Simulation summary

- K5NaHg3PbSn2 (C2/m): r²SCAN+rVV10 net moment 0.00 μB/atom
- Ge2S3F2 (R3c, #161): r²SCAN+rVV10 energy of formation -1.13 eV/atom
- manganous sulfide (P4/nmm, #129): HSE net moment 0.00 μB/atom
- TaOsSi (Pnma, #62): r²SCAN computed band gap 0.00 eV
- Hf4GaSb3 (R3, #146): r²SCAN shear modulus 49 GPa, Young's modulus 129 GPa
- AuF4 (P21/c): HSE computed band gap 1.41 eV
- Sc2SnGe (P21/m, #11): r²SCAN volume 21.4 Å³/atom
- Ti3NbP5 (C2/c, #15): r²SCAN+rVV10 density 4.28 g/cm³, energy above competing phases 168 meV/atom, cohesive energy 5.35 eV/atom, states at Fermi level 0.49 per eV per atom